First-principles data

bare (110) face of molybdenum, reaction MoOCl4 → MoOCl3* + Cl* at a full inhibitor layer of trimethoxy(propyl)silane (bound by Si(nPr)(OMe)3 → SiC5H13O2* + CH2O* + ½ H2; 2.0 per nm²), supercell area of 1.54 nm² | optB88-vdW//r2SCAN+rVV10 (remark: not checked against measurements; the inhibitors move aside, over an unknown barrier) | energy change of reaction from isolated reactants to adsorbed products: -3.32 eV
the gas-phase dissociative electron attachment e⁻ + C2F5CN → C2F5 + CN⁻, parent molecule: pentafluoropropionitrile | B2GP-PLYP-D3(BJ)//ωB97X-D3(BJ) (remark: not checked against measurements) | thermochemical threshold at 0 K: 0.83 eV
gas-phase ion-pair dissociation e⁻ + MoO$_{2}$S → MoOS⁺ + O⁻ + e⁻ | B2GP-PLYP-D3(BJ)//ωB97X-D3(BJ) (remark: not checked against measurements) | thermochemical threshold at 0 K: 12.82 eV
amorphous Si$_{42}$C$_{10}$O$_{64}$ cell representing H-free SiOC with 9 at.% C, reaction Si-C + H2O → Si-OH + H-C of one molecule with one Si-C bond, at one 1.94 Å bond picked for a low transition state, with the attacked Si bonded to 3 O and 1 C, and the leaving C to 4 Si at angles of 106°, 110° and 114° to the bond, before the molecule comes | r2SCAN+rVV10 (remark: the glass is a bond-switching model) | QTAIM charge of the attacked Si center: 3.09 e | Bader charge on the leaving C atom: -2.74 e
gas-phase dissociative ionization e⁻ + SiCl2(OMe2) → SiCl2⁺ + Me2O + 2 e⁻ | PBE0-D3(BJ)//ωB97X-D3(BJ) (remark: not checked against measurements) | thermochemical threshold at 0 K: 10.12 eV
monoclinic polymorph of HfO$_{2}$ (space group P21/c), epitaxially strained to the (001) plane of the polar phase at -1% biaxial strain, in its own lowest-energy orientation | r2SCAN+rVV10 | ECN(Hf): 6.7 | mean interatomic distance from Hf to its bonded neighbors: 2.117 Å | ECN(O): 3.4 | mean interatomic distance from O to its bonded neighbors: 2.117 Å
process e⁻ + Mo(CO)₃(PH₃) → Mo(CO)₃⁻ + PH₃ (DEA, gas phase) | PBE0-D3(BJ)//ωB97X-D3(BJ) (remark: not checked against measurements) | thermochemical threshold at 0 K: 0.06 eV
Hf(NMe2)4 adsorbed on β-Si3N4(0001) with 6.0 OH and 6.0 NH per nm², coverage 0.67 per nm², intact | RPA+rSE@PBEsol//r2SCAN+rVV10 (remark: not checked against measurements; the surface is metastable, as it has a lower form; at best metastable, as a reacted form is lower in r2SCAN+rVV10) | adsorption energy (negative if bound): -0.92 eV